Simulation summary

According to RPBE, GaN (P63mc) (wurtzite structure, in tension along [2-1-13], other stresses relaxed) (remark: the same calculation in r2SCAN missed its lab check) has an ideal tensile strength (ITS, first local maximum in true stress) of 29.5 GPa. According to RPBE, an ordered alloy with S on 1 of 8 As sites in GaAs (F-43m) (neutral Ga8As7S cell of symmetry F-43m, in tension along [111], other stresses relaxed) (remark: not checked against measurements; earlier instabilities weren't tested) has an ideal tensile strength (ITS, first local maximum in true stress) of 6.51 GPa, a nominal tensile strain at the stress maximum of 10 % and a relative change in ideal tensile strength (ITS) compared with the undoped material of -32.0 %. According to HSE06 on r2SCAN geometries, an ordered substitutional alloy with C occupying 1/8 of the Al sites in AlN (#186) (wurtzite structure, neutral Al7CN8 cell of symmetry P3m1, in tension along [0001], other stresses relaxed) (remark: not checked against measurements; earlier instabilities weren't tested) has an ideal tensile strength estimated at the r2SCAN peak strain of 30.5 GPa. According to HSE06 on r2SCAN geometries, an ordered alloy with B on 1 of 16 Si sites in Si (Fd-3m) (neutral Si15B cell of symmetry F-43m, in tension along [111], other stresses relaxed) (remark: not checked against measurements; a rough estimate, from a coarse k-mesh; earlier instabilities weren't tested) has an ideal tensile strength estimated at the r2SCAN peak strain of 23.5 GPa. At the r²SCAN level, a perfect crystal of fcc Cu (pulled normal to (210) at 0 K with the lateral lattice held and no shear, in its smallest cell, which allows no slip) (remark: not checked against measurements) shows a theoretical tensile strength from the maximum of the normal stress–strain curve of 22.7 GPa. According to RPBE, RuSi (#221) (in tension along [100], other stresses relaxed) (remark: the same calculation in r2SCAN missed its lab check; in r2SCAN an instability sets in before the peak) has an ideal tensile strength (ITS, first local maximum in true stress) of 25.4 GPa. At the RPBE level, Ga<sub>2</sub>O<sub>3</sub> (#12) (β-gallia-type structure, axes b < c < a, β = 104°, in tension along [10-1], other stresses relaxed) (remark: the same calculation in r2SCAN missed its lab check; in r2SCAN an instability sets in before the peak) shows an ideal tensile strength (ITS, first local maximum in true stress) of 9.28 GPa. At the RPBE level, WSi2 (I4/mmm) (C11b structure, under a constant hydrostatic tension of 2 GPa, in tension along [100], other stresses relaxed, stress and strain counted from the hydrostatic state) (remark: not checked against measurements; in r2SCAN an instability sets in before the peak) shows an ideal tensile strength (ITS, first local maximum in true stress) of 32.5 GPa and a nominal tensile strain at the stress maximum of 15 %. At the RPBE level, Ir (Fm-3m) (in tension along [110], other stresses relaxed) (remark: the same calculation in r2SCAN missed its lab check; in r2SCAN an instability sets in before the peak) shows an ideal tensile strength (ITS, first local maximum in true stress) of 26.9 GPa. According to r²SCAN, CoSi<sub>2</sub> (#225) (fluorite-type structure, under a constant hydrostatic pressure of 4 GPa, in tension along [111], other stresses relaxed, stress and strain counted from the hydrostatic state) (remark: not checked against measurements; the structure may change to another form before the highest stress; in r2SCAN an instability sets in before the peak) has an ideal tensile strength (ITS, first local maximum in true stress) of 41.2 GPa and a nominal tensile strain at the stress maximum of 32.5 %. At the PBEsol level, the Σ3 (111)[1-10] symmetric tilt grain boundary in bcc Mo (pulled along its normal at 0 K with the lateral lattice held, 30-site bicrystal 4.5 Å across at its narrowest with boundaries 14 Å apart, 520 eV cutoff) (remark: not checked against measurements; usually a few % past an instability) shows a theoretical tensile strength from the maximum of the normal stress–strain curve of 39.6 GPa. At the r²SCAN level, AlAs (F-43m) (in tension along [100], other stresses relaxed) (remark: this method missed its lab check) shows an ideal tensile strength (ITS, first local maximum in true stress) of 26.3 GPa and an ideal strength to Young's modulus ratio of 0.324. According to PBEsol, W (#229) (in tension along [111], other stresses relaxed) (remark: the same calculation in r2SCAN missed its lab check) has an ideal tensile strength (ITS, first local maximum in true stress) of 41.4 GPa. At the RPBE level, LiNbO<sub>3</sub> (#161) (LiNbO3-type structure, in tension along [10-11], other stresses relaxed) (remark: the same calculation in r2SCAN missed its lab check; the structure may change to another form before the highest stress; in r2SCAN an instability sets in before the peak) shows an ideal tensile strength (ITS, first local maximum in true stress) of 5.90 GPa. At the PBEsol level, Ge (#227) (under a constant hydrostatic pressure of 8 GPa, in tension along [111], other stresses relaxed, stress and strain counted from the hydrostatic state) (remark: not checked against measurements) shows an ideal tensile strength (ITS, first local maximum in true stress) of 19.0 GPa and a nominal tensile strain at the stress maximum of 18.7 %. According to r²SCAN, GeTe (#160) (polar rhombohedral structure, in tension along [0001], other stresses relaxed) (remark: this method missed its lab check; the functionals may not fail in the same way) has an ideal tensile strength (ITS, first local maximum in true stress) of 1.23 GPa and an ideal strength to Young's modulus ratio of 0.049.